- PbMgO3(11-20) surface (space group R3c), 8.1 Å film: HSE06 computed energy gap 2.10 eV